Within r2SCAN, NiGa12O19 [C2/m] is found to have a ρ_calc of 5.98 g/cm3, a ΔE vs. competing phases of 38 meV atom⁻¹ and an E_coh per atom of 4.90 eV atom⁻¹.
Cr2MoCN2 [P6_3/mmc] was studied in r2SCAN, where its ρ_calc equals 7.01 g/cm3, its ΔE vs. competing phases equals 185 meV atom⁻¹ and its E_coh per atom equals 5.41 eV atom⁻¹.
Within r2SCAN, O3-NaScO2 is found to have a ρ_calc of 3.58 g/cm3, a ΔE vs. competing phases of -196 meV atom⁻¹ and an E_coh per atom of 5.81 eV atom⁻¹.
MgTiN2 [Fd-3m] was studied in r2SCAN, where its ρ_calc equals 4.27 g/cm3, its ΔE vs. competing phases equals -119 meV atom⁻¹ and its E_coh per atom equals 5.56 eV atom⁻¹.
NaNb2CN2 [P63/mmc] was studied in r2SCAN, where its ρ_calc equals 5.86 g/cm3, its ΔE vs. competing phases equals 72 meV atom⁻¹, its E_coh per atom equals 6.02 eV atom⁻¹ and its electronic density of states at the Fermi level N(EF) equals 0.44 per eV per atom.
Within r2SCAN, ScTi2O4N [Cmcm] is found to have a ρ_calc of 3.82 g/cm3 and an E_coh per atom of 6.81 eV atom⁻¹.
Mg2ZrS3 [P-3m1] was studied in r²SCAN+rVV10, where its ρ_calc equals 3.75 g/cm3, its ΔE vs. competing phases equals 145 meV atom⁻¹, its E_coh per atom equals 4.76 eV atom⁻¹ and its electronic density of states at the Fermi level N(EF) equals 0.17 per eV per atom.
Within r²SCAN+rVV10, HfGeTe [P4/nmm] is found to have a ρ_calc of 9.17 g/cm3, a ΔE vs. competing phases of -33 meV atom⁻¹, an E_coh per atom of 5.20 eV atom⁻¹ and an electronic density of states at the Fermi level N(EF) of 0.19 per eV per atom. Experimentally, HfGeTe (P4/nmm) has a density of 9.88 g/cm³ (tetragonal, X-ray density).
Within r2SCAN, zinc-blende InP [F-43m] is found to have a ρ_calc of 4.70 g/cm3 and an E_coh per atom of 3.27 eV atom⁻¹. When it is measured, the density is 4.787 g/cm³ (300 K) and the cohesive energy is 3.36 eV per atom (atomisation enthalpy).
ordered Mg0.5Cd0.5As2 [F222] was studied in r²SCAN+rVV10, where its ρ_calc equals 4.95 g/cm3, its ΔE vs. competing phases equals 27 meV atom⁻¹ and its E_coh per atom equals 2.83 eV atom⁻¹.
Within r²SCAN+rVV10, 3R-MoTe2 is found to have a ρ_calc of 7.53 g/cm3, a ΔE vs. competing phases of -75 meV atom⁻¹ and an E_coh per atom of 3.97 eV atom⁻¹. Experiment gives MoTe2 (2H (α), P63/mmc) a density of 7.8 g/cm³. Experiment gives MoTe2 (P63/mmc) a cohesive energy of 4.05 eV per atom (heats of formation).
Ba3Nb6Si4O26 [P31m] was studied in r2SCAN, where its ρ_calc equals 4.51 g/cm3, its ΔE vs. competing phases equals -17 meV atom⁻¹ and its E_coh per atom equals 6.63 eV atom⁻¹.
LuS2 [P-1] was studied in r2SCAN, where its ρ_calc equals 5.95 g/cm3 and its E_coh per atom equals 5.31 eV atom⁻¹.
CuTa4Se8 [F-43m] was studied in r²SCAN+rVV10, where its ρ_calc equals 8.56 g/cm3, its ΔE vs. competing phases equals 49 meV atom⁻¹, its E_coh per atom equals 5.32 eV atom⁻¹ and its electronic density of states at the Fermi level N(EF) equals 0.48 per eV per atom.
InAsS [P2_1/m] was studied in r²SCAN+rVV10, where its ρ_calc equals 5.65 g/cm3, its ΔE vs. competing phases equals 47 meV atom⁻¹, its E_coh per atom equals 3.39 eV atom⁻¹ and its electronic density of states at the Fermi level N(EF) equals 0.06 per eV per atom.
Within r2SCAN, Ga2Al4O9 [P-3c1] is found to have a ρ_calc of 4.88 g/cm3, a ΔE vs. competing phases of 14 meV atom⁻¹ and an E_coh per atom of 5.93 eV atom⁻¹.
TiTa2O6 [P4_2/mnm] was studied in r2SCAN, where its ρ_calc equals 8.06 g/cm3, its ΔE vs. competing phases equals 24 meV atom⁻¹ and its E_coh per atom equals 7.23 eV atom⁻¹.
ScRu2Sb [Fm-3m] was studied in r2SCAN, where its ρ_calc equals 9.59 g/cm3, its ΔE vs. competing phases equals -97 meV atom⁻¹ and its E_coh per atom equals 5.45 eV atom⁻¹.
Li4CuAgSb2 [Pmma] was studied in r²SCAN+rVV10, where its ρ_calc equals 4.87 g/cm3, its ΔE vs. competing phases equals 33 meV atom⁻¹, its E_coh per atom equals 2.88 eV atom⁻¹ and its electronic density of states at the Fermi level N(EF) equals 0.07 per eV per atom.
ScGaTi2NbSbO12 [Cm] was studied in r2SCAN, where its ρ_calc equals 5.16 g/cm3, its ΔE vs. competing phases equals 37 meV atom⁻¹ and its E_coh per atom equals 6.09 eV atom⁻¹.
Within r2SCAN, Zn4Be3Ge3O13 [P-43n] is found to have a ρ_calc of 4.48 g/cm3, a ΔE vs. competing phases of 43 meV atom⁻¹ and an E_coh per atom of 4.87 eV atom⁻¹.
Ba2Pt2Au [Cmce] was studied in r2SCAN, where its ρ_calc equals 10.92 g/cm3, its E_coh per atom equals 4.58 eV atom⁻¹ and its electronic density of states at the Fermi level N(EF) equals 0.531 per eV per atom.
Within r²SCAN+rVV10, Ge3Te2 [P-3m1] is found to have a ρ_calc of 5.59 g/cm3, a ΔE vs. competing phases of 134 meV atom⁻¹, an E_coh per atom of 3.36 eV atom⁻¹ and an electronic density of states at the Fermi level N(EF) of 0.08 per eV per atom.
FeCoNiCu [Pmmm] was studied in r2SCAN, where its ρ_calc equals 8.81 g/cm3, its ΔE vs. competing phases equals 134 meV atom⁻¹, its E_coh per atom equals 4.46 eV atom⁻¹ and its electronic density of states at the Fermi level N(EF) equals 0.59 per eV per atom.